First-principles data

Crystal	Space group	Case	Functional	Result
Ta2Si	Pnma	Co substituting for Ta (10-fold site), 1 in 16	r2SCAN+rVV10	electronic density of states near the Fermi level (within about 0.4 eV) 0.403 states/eV per atom; electron spin polarization in an energy window around E_F -7.89 %; total spin magnetic moment of the cell 2.186 μ_B; largest atomic spin magnetic moment 1.625 μ_B
Sc₄AgZnGa₂	R3̄m	-	r2SCAN-L	electronic density of states near the Fermi level (within about 0.4 eV) 0.717 states/eV per atom